{"compound": "fluorinated anatase TiO2(101), with 5.2 terminal F and 5.2 bridging F per nm², after adsorbing 3.4 HF per nm²", "system": "surface area of 1.16 nm² per cell", "method": "r²SCAN+rVV10", "remark": "a rebuilt layer, which a real surface needn't reach; from a provisional projection", "mean F-Ti ICOHP (added F bonded to 1 Ti) [eV]": -5.86, "mean F-Ti bond order ICOBI (added F bonded to 1 Ti)": 0.87}